Relaxed structures from a DFT study of amorphous Mo48Si12O40; melt-quenched

They can include metastable forms, forms that only their symmetry keeps from distorting, and reference structures, such as a clean host or a free molecule. Many lattices were held, and may come from another functional. Learned potentials proposed many of the starting structures, and made any amorphous part.

A cell of the glass (67 Mo, 56 O and 17 Si atoms), relaxed in PBEsol with its volume free:
140
Lattice="12.1712 0 0 0 12.1712 0 0 0 12.1712" pbc="T T T"
O 3.924 3.589 0.143
O 8.611 4.898 0.201
Mo 7.356 10.641 0.192
Si 5.073 0.421 0.304
Mo 2.67 1.731 0.317
O 11.527 6.423 0.522
Mo 1.644 8.595 0.63
Mo 0.814 3.713 0.718
Mo 4.503 10.225 0.712
Mo 8.477 8.073 0.834
Mo 1.829 11.251 0.762
Mo 7.128 5.881 1.102
Si 8.839 2.569 1.241
O 7.231 2.875 1.155
O 1.98 5.289 1.29
O 5.232 5.316 1.341
Mo 4.256 7.043 1.265
Mo 11.038 8.288 1.427
Mo 10.009 5.665 1.546
Mo 5.023 2.601 1.579
O 7.31 11.995 1.722
O 12.156 12.125 1.704
O 11.789 2.673 1.784
Si 11.002 10.807 1.821
O 9.46 1.267 1.937
O 7.8 9.621 1.862
O 9.598 3.725 2.237
O 2.463 7.555 2.237
Mo 6.02 8.613 2.189
Mo 2.776 3.611 2.314
Mo 0.575 6.498 2.257
Mo 3.786 0.28 2.497
Si 8.525 0.184 2.713
Mo 1.135 1.652 2.697
Mo 2.988 9.476 2.719
O 4.711 10.484 2.753
O 9.718 11.202 2.952
Si 8.164 6.86 3.15
O 5.072 7.07 3.204
Mo 9.407 9.067 3.181
Mo 1.204 11.301 3.239
Mo 11.56 4.034 3.258
O 5.742 3.05 3.368
Mo 10.602 6.802 3.865
Mo 0.081 8.997 3.907
O 5.223 0.6 4.007
Mo 8.728 4.31 3.981
O 1.008 5.289 3.951
O 7.404 8.536 4.048
O 8.049 0.78 4.144
Mo 3.984 2.399 4.326
O 3.711 8.611 4.385
Mo 7.203 2.47 4.542
O 7.744 6.093 4.644
Mo 1.7 3.555 4.845
Si 4.564 7.196 4.783
O 10.482 8.681 4.775
Mo 0.088 1.512 5.075
O 6.337 10.607 5.101
Mo 2.409 0.526 5.202
Mo 2.178 9.519 5.233
Si 5.154 11.696 5.237
O 5.347 5.664 5.263
O 11.686 3.564 5.44
O 3.144 6.457 5.378
Mo 1.045 6.79 5.373
Si 6.709 9.068 5.433
O 3.721 11.006 5.465
Si 0.32 11.177 5.596
Si 10.347 4.578 5.749
O 11.246 6.076 5.739
O 5.557 8.035 5.83
O 10.532 1.017 5.947
Si 6.862 5.434 5.927
Mo 3.755 4.506 6.078
O 5.497 0.444 6.607
Mo 5.402 2.63 6.689
Mo 7.995 3.432 6.746
O 7.668 9.245 6.771
O 2.887 8.58 7.011
Si 9.478 1.464 7.11
O 2.785 0.33 7.226
Mo 2.436 2.313 7.194
O 7.276 6.527 7.241
Si 8.177 10.818 7.202
O 9.654 4.888 7.298
O 9.99 7.859 7.304
O 12.037 11.094 7.277
Mo 2.371 6.636 7.42
Mo 11.799 7.093 7.527
Mo 0.971 9.303 7.486
Mo 7.158 0.705 7.822
O 4.58 5.86 7.892
O 9.564 10.422 8.075
Mo 4.408 1.03 8.394
O 10.373 1.187 8.531
Mo 3.851 4 8.543
Mo 9.094 6.582 8.526
O 5.096 8.751 8.501
O 0.821 5.878 8.69
Mo 1.393 11.909 8.672
O 1.71 3.543 8.792
Mo 6.486 5.277 8.77
Mo 6.982 8 8.79
Mo 3.158 9.524 8.754
Mo 10.723 8.85 8.932
O 4.376 11.143 8.867
Si 6.487 2.845 8.986
Mo 9.21 3.798 9.101
O 11.268 3.753 9.237
Mo 11.067 11.468 9.156
Si 0.493 4.445 9.517
Mo 4.387 7.073 9.613
Mo 8.232 10.903 9.704
Mo 2.131 1.826 9.846
Mo 1.387 7.7 9.778
Mo 9.101 1.427 10.11
O 3.472 5.303 10.134
Mo 5.659 10.048 10.107
O 9.852 5.664 10.187
Mo 6.549 0.69 10.358
Mo 0.981 10.084 10.493
Si 8.441 8.651 10.613
Mo 3.463 11.718 10.643
Mo 7.917 6.076 10.839
Mo 4.679 2.324 10.857
O 10.656 0.218 10.985
Mo 10.584 7.386 11.015
O 0.947 4.787 11.073
Mo 0.478 0.31 11.214
Mo 7.425 3.553 11.218
Si 3.449 8.82 11.154
O 8.197 12.129 11.331
Mo 5.045 5.21 11.436
O 0.878 2.264 11.477
Mo 2.403 6.299 11.516
Mo 10.452 10.262 11.485
Mo 6.007 7.995 11.709
O 11.943 8.819 11.745
O 9.235 2.549 11.824

A cell of the glass (67 Mo, 56 O and 17 Si atoms), relaxed in PBEsol with its volume free:
140
Lattice="12.2474 0 0 0 12.2474 0 0 0 12.2474" pbc="T T T"
O 6.062 2.131 0.089
Mo 5.592 8.584 0.132
Mo 1.892 11.496 0.283
Mo 10.132 3.266 0.457
Mo 0.483 3.626 0.46
Mo 8.905 5.609 0.516
Si 0.966 8.904 0.815
Mo 3.599 6.771 0.915
O 12.052 11.596 0.854
Si 10.824 10.342 0.976
Mo 11.026 7.787 1.139
O 8.491 0.718 1.189
Mo 5.911 5.683 1.333
O 5.124 0.236 1.455
Mo 2.415 1.999 1.457
O 4.028 4.857 1.562
Si 5.745 1.931 1.696
O 11.503 2.2 1.696
Mo 3.238 9.417 1.813
Mo 5.61 10.353 1.919
Mo 11.33 5.308 2.022
O 7.802 6.237 2.006
O 6.321 3.636 2.115
O 4.232 2.32 2.286
Mo 0.669 0.589 2.379
Mo 2.136 4.832 2.416
Mo 3.348 11.93 2.436
Si 0.896 6.976 2.464
O 10.32 10.938 2.453
O 7.396 10.999 2.515
Si 7.913 0.272 2.665
Mo 5.456 7.788 2.761
O 9.735 8.159 2.788
O 6.73 1.377 2.905
Mo 0.368 3.029 3.217
Si 8.519 7.089 3.314
O 10.917 4.139 3.604
Mo 3.118 7.418 3.646
O 1.647 11.544 3.637
Si 6.213 3.985 3.73
O 5.67 5.534 3.697
O 7.173 7.952 3.739
O 9.009 0.687 3.805
O 2.6 9.35 3.818
O 4.838 11.214 3.884
Mo 3.217 2.494 4.022
Si 10.779 10.755 3.996
Mo 11.259 7.561 4.122
O 12.102 9.736 4.074
O 7.669 3.976 4.428
O 5.161 3.012 4.597
Mo 9.531 5.185 4.552
Mo 0.037 5.467 4.652
Si 1.402 10.077 4.713
O 9.598 10.041 4.815
O 11.254 12.114 4.761
Mo 0.997 0.824 4.939
O 11.814 2.186 4.924
Mo 2.482 4.772 4.98
Mo 4.366 6.053 5.243
O 7.309 11.302 5.21
Si 5.648 11.032 5.252
Mo 9.87 1.374 5.375
O 9.459 3.286 5.793
Si 1.796 7.161 5.92
O 1.371 8.834 5.893
O 5.479 9.551 5.936
O 1.5 11.293 5.907
Si 8.653 10.611 6.019
Si 2.102 2.486 6.217
O 8.613 5.919 6.189
O 11.074 8.188 6.169
O 5.408 0.016 6.309
Mo 7.483 3.169 6.38
Mo 10.528 6.401 6.486
Mo 4.425 3.193 6.61
O 11.819 4.759 6.629
O 8.066 9.172 6.607
Mo 7.301 0.719 6.745
O 5.976 4.55 6.684
O 10.871 1.379 7.11
Si 6.535 8.97 7.066
O 6.266 7.373 7.322
Mo 1.514 4.489 7.517
O 11.462 10.83 7.507
Si 4.678 6.811 7.582
O 1.416 7.302 7.657
Mo 9.577 12.199 7.746
Mo 5.009 1.364 7.815
Mo 12.127 8.901 7.822
Mo 0.126 2.489 7.87
Mo 9.391 2.736 7.864
Mo 1.294 11.128 7.936
O 3.266 12.228 7.951
Mo 8.321 5.928 8.143
O 6.269 9.91 8.405
O 4.114 8.118 8.478
Mo 2.536 1.793 8.592
Mo 11.118 4.85 8.571
Mo 6.535 4.276 8.695
O 4.863 5.655 8.817
Mo 2.296 8.906 8.849
O 8.99 10.63 9.031
Mo 7.606 1.857 9.223
O 2.356 5.17 9.205
O 8.134 7.594 9.206
Mo 7.301 11.519 9.221
Mo 3.904 3.863 9.442
Mo 0.73 6.413 9.429
Mo 10.151 7.153 9.448
O 10.7 0.355 9.463
Mo 10.982 10.417 9.457
Mo 0.437 0.499 9.78
Mo 4.789 9.597 9.867
Mo 3.171 11.508 9.874
Mo 1.11 3.786 10.238
Mo 8.851 4.394 10.232
O 5.429 11.583 10.223
Mo 10.825 2.545 10.258
Si 1.019 10.43 10.463
Mo 4.949 1.738 10.591
Mo 12.076 8.308 10.735
O 7.95 0.411 10.793
Mo 7.259 6.598 10.771
Mo 4.926 6.076 10.927
Mo 2.644 1.719 11.206
O 2.967 6.925 11.167
Mo 6.344 3.936 11.273
Mo 11.141 5.507 11.371
Mo 2.825 8.941 11.419
Mo 9.419 7.984 11.669
O 10.246 1.273 11.81
O 7.468 8.428 11.82
Si 9.019 0.194 12.008
Mo 0.129 1.135 12.029
O 8.252 3.779 12.148
Mo 3.223 4.146 12.07
Mo 1.193 6.289 12.138
O 9.69 10.936 12.08
Mo 4.539 11.285 12.119

A cell of the glass (67 Mo, 56 O and 17 Si atoms), relaxed in PBEsol with its volume free:
140
Lattice="12.3038 0 0 0 12.3038 0 0 0 12.3038" pbc="T T T"
Mo 7.715 2.971 0.069
O 5.696 4.025 0.115
Mo 1.049 4.722 0.058
Mo 8.166 5.745 0.056
O 4.577 9.943 0.296
Mo 7.676 8.12 0.446
Mo 10.396 4.189 0.532
Mo 10.78 6.7 0.604
O 3.324 12.199 0.571
Mo 1.619 7.52 0.678
Mo 5.691 5.968 0.83
Mo 10.722 10.777 0.768
Mo 9.961 1.017 0.921
O 8.857 9.841 0.889
Si 8.274 11.408 0.917
O 2.224 9.306 1.241
O 8.575 4.271 1.437
O 3.721 2.263 1.468
O 8.989 6.886 1.583
O 6.156 7.794 1.615
O 8.067 1.78 1.684
Mo 0.154 0.654 1.843
Mo 0.638 10.32 1.831
Mo 1.755 3.06 1.857
Si 3.84 0.698 1.978
O 5.383 0.355 2.208
Mo 2.836 5.824 2.176
O 7.384 11.214 2.269
O 4.68 4.887 2.366
Mo 0.298 5.721 2.366
Mo 11.579 3.28 2.478
O 11.084 9.846 2.598
O 11.15 7.144 2.726
Mo 9.981 5.436 2.94
O 6.655 3.393 3.135
Mo 2.223 8.428 3.206
Si 7.922 2.33 3.265
Si 6.405 12.001 3.266
Si 10.29 1.162 3.363
O 3.186 0.449 3.458
Si 5.322 4.122 3.637
O 3.523 9.948 3.713
Mo 12.263 8.577 3.826
O 3.603 6.853 3.874
Mo 11.5 11.354 3.938
O 7.179 0.953 4.033
Mo 1.699 11.398 4.01
Si 1.599 4.082 4.094
Mo 0.221 1.678 4.264
O 5.818 11.004 4.391
O 8.596 4.968 4.471
O 4.467 3.072 4.553
O 5.828 5.482 4.553
O 5.572 8.342 4.627
Mo 9.732 3.173 4.731
Si 4.764 9.807 4.797
Mo 1.711 6.494 4.912
Si 4.933 6.869 4.865
Mo 2.6 1.942 4.984
Mo 11.795 4.974 5.038
O 9.852 10.949 5.322
O 10.698 6.792 5.497
Mo 7.18 4.269 5.914
O 2.389 10.989 5.887
Mo 1.561 9.184 5.951
Mo 10.431 0.543 6.054
Mo 7.741 1.666 6.056
Mo 9.374 5.379 6.306
Mo 11.402 9.893 6.252
O 4.518 6.663 6.431
Si 12.052 7.428 6.407
Mo 0.795 12.203 6.4
Mo 0.095 2.796 6.47
Mo 2.374 4.385 6.548
Mo 4.834 2.749 6.626
O 7.315 12.013 6.685
O 8.141 8.601 6.903
O 11.179 4.519 7.037
Mo 2.589 7.133 7.123
Si 4.28 10.006 7.123
Mo 8.908 10.624 7.087
Mo 2.317 1.721 7.422
Mo 9.447 3.112 7.446
Mo 5.881 0.719 7.643
O 4.688 11.475 7.625
Mo 4.953 5.003 7.691
Mo 0.559 5.396 7.753
O 5.353 8.861 7.809
O 9.48 6.427 8.061
Mo 9.93 8.434 8.095
O 2.871 9.639 8.065
Mo 7.582 5.514 8.214
Si 7.013 8.662 8.165
Mo 8.524 0.582 8.26
O 1.94 12.134 8.261
Mo 11.191 1.226 8.407
O 4.173 1.739 8.373
O 0.611 2.335 8.439
Mo 11.088 11.06 8.5
Mo 6.989 2.996 8.587
O 7.444 10.287 8.595
O 1.66 6.729 8.869
O 10.626 3.098 9.138
Si 2.082 10.744 9.102
Mo 4.909 7.186 9.326
Mo 2.933 5.141 9.425
O 0.538 10.251 9.426
O 6.797 0.895 9.52
Si 4.379 3.016 9.537
O 11.352 7.787 9.533
Mo 8.859 9.553 9.93
Mo 1.315 3.392 10.029
Mo 9.656 6.605 10.129
Si 8.345 4.399 10.28
Mo 7.084 7.263 10.278
Mo 11.289 4.576 10.38
Mo 0.512 6.584 10.496
O 3.777 8.229 10.535
O 1.104 1.39 10.632
Mo 5.803 4.921 10.556
O 2.771 10.884 10.584
Mo 9.634 12.058 10.62
Mo 9.591 2.26 10.718
Mo 11.332 9.512 10.725
O 3.977 2.117 10.908
O 5.088 11.859 10.86
Si 6.446 0.387 11.071
O 7.132 9.131 11.105
Mo 11.956 12.296 11.16
O 9.722 8.315 11.392
Mo 3.374 6.424 11.669
Si 3.934 11.117 11.717
O 7.562 11.622 11.692
O 12.209 7.885 11.916
Mo 5.176 8.156 12.023
O 6.338 1.62 12.063
Mo 12.111 2.349 12.095
Mo 3.706 3.849 12.093
O 0.182 10.565 12.069
Mo 2.301 1.768 12.18
